| Crystal | Space group | Functional | Result |
|---|---|---|---|
| AgHfNbO5 | No. 15 | MACE-MPA-0 (machine-learned potential) | E_f -2.6 eV/atom |
| ordered Sr0.75Ca0.25F2 | No. 221 | DFT (PBEsol) | highest Γ-point phonon frequency of the simulation cell 364.7 1/cm; alloy formation enthalpy from the Fm-3m parent compounds CaF2 and SrF2 10.29 meV/atom |
| Al4SbN3 | No. 4 | r2SCAN+D3(BJ)-ATM | V/N 14 A^3/atom |
| ZrAuInSn | No. 47 | PET-OMat-S (machine-learned potential) | V/N 21 A^3/atom |
| Ta4CN3 | No. 10 | r2SCAN meta-GGA | V/N 11 A^3/atom |
| Ca2MgRu2 | Immm | PBEsol+DMFT | theoretical VBM–CBM gap 0.0 eV |
| Be2Si2P3Sb | C2 | MACE-MPA-0 (machine-learned potential) | E_f -0.2 eV/atom |
| BaPt2As | No. 122 | HISS | theoretical VBM–CBM gap 0.0 eV |